First-principles data

Within PET-MAD-S 1.6 (machine-learned potential), CaGe₂PtSi (I4mm, No. 107) is found to have a volume of 19.0 Å³ per atom.

Within PBEsol, Ag substituting for Pd (site 1 of 4) in PtPd9Zn2 (P4/mmm) (1 in 36) is found to have a substitution energy of 0.13 eV.

CoCuS₂ (P2₁/m, No. 11) was studied in r2SCAN, where its density equals 4.841 g/cm³, its mean distance to the nearest neighbour equals 2.172 Å, its lattice constant a equals 5.814 Å, its lattice constant b equals 3.353 Å, its lattice constant c equals 6.850 Å and its mean distance from Co to its 6 nearest neighbours equals 2.254 Å.

Arsenic on the selenium site in AgBaS₂SeY (Cmcm, No. 63) (site fraction 1/6) was studied in M05 (remark: doubtful), where its net spin moment of the cell equals 1 μB and its largest spin moment on one atom equals 0.257 μB.